First-principles data

| Compound | Symmetry | Case | Functional | Remark | Result | experiment |
|---|---|---|---|---|---|---|
| Al₃PAs₂ | I4̄m2, No. 119 | (100) facet, slab thickness = 9.9 Å | SevenNet-0 (machine-learned potential) | - | specific surface energy 0.66 J m-2 | - |
| WC | Cmcm, No. 63 | (001) facet, slab thickness = 8.9 Å | PBEsol | - | specific surface energy 3.57 J m-2 | WC (P-6m2): mean surface energy 2.8 J/m² |
| AlNbO₄ | Cmmm, No. 65 | neutral vacant Al site, 24-atom simulation cell, +2% equibiaxial strain parallel to (001), a {001} plane of the underlying tetragonal lattice | PBE | doubtful: the moment doesn't fit the electron count, so bands are partly filled on this k-mesh | net spin magnetization integrated over the cell 2.724 μB; maximum local spin moment 0.317 μB | - |
| ordered Sb₂Se₁.₅Te₁.₅ | C2/m, No. 12 | two-dimensional (2D) nanosheet, 1-layer-thick film | LDA | - | IP 5.35 eV | - |
| Na₂HPO₄ | P2₁, No. 4 | - | r2SCAN | - | lattice parameter a 5.375 angstrom; lattice parameter b 6.812 angstrom; c lattice constant 5.430 angstrom | - |
| MgZn₅O₆ | P31m, No. 157 | - | PBE | - | reciprocal of the direction-averaged inverse hole effective mass 0.590 m_e; mixing energy relative to ZnO and MgO in the P63mc structure -4.083 meV per atom | - |
| TaC | P3m1, No. 156 | neutral Ta interstitial, supercell of 30 atoms, under carbon-rich conditions | LAK | doubtful: it includes the strain energy of another functional's geometry | energy of formation 2.50 eV | - |
| vacancy-ordered double perovskite Cs₂PtBr₆ | - | - | PET-OMAD-S (machine-learned potential) | - | mean atomic volume 33.3 Å^3/atom | - |
| ordered W₀.₅Mo₀.₅C | P6̄m2, No. 187 | (112̄0) facet, slab thickness = 4.3 Å | BLYP | - | workfunction 3.82 eV | - |
| inverse Heusler Mn₂RuSi | - | - | PBEsol | doubtful | mean density of states in a window of roughly ±0.2 eV centred on EF 0.326 states/eV per atom; average Fermi velocity 2.326 10⁵ m/s; spin polarisation near the Fermi level 85.97 %; maximum local spin moment 2.569 μB | - |
| Li₂ZnSi₂O₆ | P2, No. 3 | - | RPBE | doubtful | E_f -2.28 eV atom⁻¹ | - |
| AlBAs₂ | R3m, No. 160 | (112̄0) facet, slab thickness = 3.7 Å | PET-OMat-S (machine-learned potential) | - | specific surface energy 0.44 J m-2 | - |
| Nb₅Te₄ | I4/m, No. 87 | neutral vacant Te site, supercell of 27 atoms, under tellurium-rich conditions | PBE | doubtful: it includes the strain energy of another functional's geometry | energy of formation 2.50 eV | - |
| TiNiGe | Pnma, No. 62 | - | PET-OMat-S (machine-learned potential) | - | mean atomic volume 14.0 Å^3/atom | - |
| TiSiO₄ | I4₁md, No. 109 | (110) facet, slab thickness = 6.6 Å | RPBE | - | EA 5.48 eV | - |
| CoZnSiO₄ | Imma, No. 74 | neutral Co on the Si site, 28-atom host supercell | PBEsol | - | average outward breathing displacement of the defect's nearest neighbours 0.096 angstrom; largest atomic shift in the host crystal 0.136 angstrom | - |